First-principles data

With DFT (PBEsol), we obtain for a (001) film of Pb8Te (about 10 Å thick) a DOS within ~0.2 eV of E_F of 0.520 states/eV per atom.

Calculations on the (110) surface of TiW2CrN2 (P4mm) (6.3 Å film) with DFT (PBEsol) yield a DOS within ~0.2 eV of E_F of 0.638 states/eV per atom.

With BEEF-vdW, we obtain for Sr4Au2N (I4/mmm) a DOS within ~0.2 eV of E_F of 0.464 states/eV per atom.

With DFT (PBEsol), we obtain for the (010) face of Sc3As2 (Pnma) (7.7 Å film) a DOS within ~0.2 eV of E_F of 0.971 states/eV per atom.